First-principles data

| Formula | System | Method | Remark | Result |
|---|---|---|---|---|
| amorphous ternary oxide containing gallium and zinc in a mole ratio of 1 to 1 | O atom (bonded to 3 Ga; to 2 Ga and 1 Zn without the defect; 3.98 Å from the defect) at an O vacancy (charge +2; the missing O was bonded to 2 Ga and 1 Zn; nearest metals Zn at 1.6 Å, Ga at 2.2 Å, Ga at 2.6 Å, Zn at 3.2 Å and Ga at 3.3 Å) | LAK on r²SCAN geometries | such values missed their lab check; a learned potential made the glass; includes a lasting rearrangement of the glass | ¹⁷O NMR quadrupolar coupling parameter C_Q 4.49 MHz |
| amorphous In-Ga oxide (In:Ga = 1:5) | O atom (bonded to 3 Ga; 3.68 Å from the defect) at interstitial H (charge -1; as a hydroxyl; nearest metals Ga at 2.5 Å, Ga at 2.6 Å, Ga at 2.8 Å, Ga at 3.0 Å and Ga at 3.2 Å) | r²SCAN | such values missed their lab check; a learned potential made the glass; metals trap two of the electrons, and in HSE06 such forms are almost never as stable as charge +1; includes a lasting rearrangement of the glass | ¹⁷O NMR quadrupolar coupling parameter C_Q 4.76 MHz; ηQ 0.62 |
| amorphous ternary oxide containing indium and gallium in a mole ratio of 3 to 1 | O atom (bonded to 2 In and 1 Ga; 3.36 Å from the defect) at interstitial H (charge -1; as a hydroxyl; nearest metals Ga at 2.4 Å, In at 2.4 Å, In at 2.5 Å, In at 2.7 Å and In at 3.5 Å) | HSE06 on r²SCAN geometries | such values missed their lab check; a learned potential made the glass; metals trap two of the electrons, and in HSE06 such forms are almost never as stable as charge +1; includes a lasting rearrangement of the glass | ¹⁷O NMR quadrupolar coupling parameter C_Q 4.67 MHz |
| amorphous ternary oxide containing indium and gallium in a mole ratio of 2 to 1 | O atom (bonded to 2 In and 2 Ga at 1.90 to 2.29 Å), no defects, quench #5 | LAK on r²SCAN geometries | such values missed their lab check; a learned potential made the glass | ¹⁷O NMR quadrupolar coupling parameter C_Q 2.35 MHz |
| amorphous ternary oxide containing indium and gallium in a mole ratio of 1 to 2 | O atom (bonded to 2 In and 1 Ga; 2.92 Å from the defect) at an O vacancy (charge +2; the missing O was bonded to 1 In and 2 Ga; nearest metals Ga at 2.1 Å, Ga at 2.4 Å, Ga at 2.8 Å, In at 3.2 Å and Ga at 3.4 Å) | HSE06 on r²SCAN geometries | such values missed their lab check; a learned potential made the glass; includes a lasting rearrangement of the glass | ¹⁷O NMR quadrupolar coupling parameter C_Q 5.23 MHz |
| amorphous 1:1:2 indium-gallium-zinc oxide | O atom (bonded to 2 In and 1 Ga; to 2 In, 1 Ga and 1 Zn without the defect; 3.42 Å from the defect) at interstitial H (charge -1; as a hydroxyl; nearest metals Ga at 2.3 Å, Zn at 2.5 Å, Ga at 2.5 Å, Ga at 2.8 Å and Zn at 3.0 Å) | LAK on r²SCAN geometries | such values missed their lab check; a learned potential made the glass; metals trap two of the electrons, and in HSE06 such forms are almost never as stable as charge +1; includes a lasting rearrangement of the glass | ¹⁷O NMR quadrupolar coupling parameter C_Q 4.70 MHz |
| amorphous ternary oxide containing gallium and zinc in a mole ratio of 1 to 5 | O atom (bonded to 1 Ga and 3 Zn; 2.86 Å from the defect) at interstitial H (charge -1; as H on metal; nearest metals Zn at 1.8 Å, Zn at 1.8 Å, Zn at 2.6 Å, Zn at 2.8 Å and Zn at 2.8 Å) | HSE06 on r²SCAN geometries | such values missed their lab check; a learned potential made the glass; usually not the lowest form at this charge | ¹⁷O NMR quadrupolar coupling parameter C_Q -2.50 MHz |
| amorphous 3:2:1 indium-gallium-zinc oxide | O atom (bonded to 3 In and 1 Zn; 3.47 Å from the defect) at an O vacancy (charge +2; the missing O was bonded to 1 In and 2 Ga; nearest metals In at 1.9 Å, Ga at 2.2 Å, Ga at 2.7 Å, Ga at 3.4 Å and Ga at 3.5 Å) | HSE06 on r²SCAN geometries | such values missed their lab check; a learned potential made the glass; includes a lasting rearrangement of the glass | ¹⁷O NMR quadrupolar coupling parameter C_Q 2.17 MHz |